Computed values

compound & case & theory & remark & shortest bond length Ga-O [Å] & longest bond length Ga-O [Å] & bond length Ga-F (to the adsorbate) [Å] \\
\hline
β-Ga$_{2}$O$_{3}$ (010) surface without adsorbates & surface Ga atom (bonded to 3 O, and to F of the adsorbate; 0.1 Å above the adsorbate-free surface's top heavy atom) beside reacted WF6 (split into F5W (on Ga and O) and F (on Ga)), θ = 0.73 nm⁻² & r2SCAN+rVV10 & the surface is metastable, as it has a lower form; other products may be lower & 1.76 & 1.96 & 1.75 \\